Calculations on Y₂Fe₆Co₉Ni₂ (R3̄m, no. 166) with r²SCAN yield a magnetic moment of 1.66 μB/atom.
With rev-vdW-DF2, we obtain for ZnSn₂Cl₆ (R3, no. 146) a density ρ of 3.61 g cm⁻³.
With r²SCAN, we obtain for ThPt₃B (P4mm, no. 99) a bulk modulus K of 201 GPa.
Calculations on BeMnAlO₄ (P2₁, no. 4) with r²SCAN+U yield a shear modulus G of 103 GPa and a Young's modulus of 266 GPa.